Simulation summary

FeNi4Zn5 [P4/mmm] by r²SCAN → calculated E_g 0.00 eV
Hf4CoSi [P4/mcc] by r²SCAN → EFG tensor eigenvalue V_zz for Hf 11.1 ×10²¹ V/m², electric field gradient asymmetry η at the hafnium nucleus 0.42, Hf NQCC (absolute value) 907 MHz, highest nuclear quadrupole resonance frequency of hafnium 191 MHz, EFG tensor eigenvalue V_zz for Co -3.04 ×10²¹ V/m², electric field gradient asymmetry η at the cobalt nucleus 0.00
copper(II) arsenate [P-1] by r²SCAN → elastic stiffness C24 12.9 GPa, elastic stiffness C25 17.1 GPa, elastic stiffness C26 -38.3 GPa, elastic stiffness C34 28.8 GPa, elastic stiffness C35 30.7 GPa, elastic stiffness C36 -12.2 GPa
Zr4ZnAl [I422] by r²SCAN → shortest Zn–Al bond length 2.49 angstrom, shortest Zr–Zn bond length 2.94 angstrom
Ho6BiO12 [R-3] by HSE (remark: 4f levels left out) → calculated band gap in one spin channel 3.88 eV
MgMnHfS4 [Imma] by r²SCAN → shear modulus 25.5 GPa, elastic modulus 68.4 GPa, Poisson ratio (ν) 0.34, density ρ 4.29 g cm⁻³, B 71.2 GPa, elastic anisotropy (universal index) 1.2
CsTl2UCl6 [R3] by r²SCAN+U → net magnetization 0.30 μ_B/atom
CsRbNiH6 [P3m1] by r²SCAN+rVV10 → electron effective mass m* 0.83 mₑ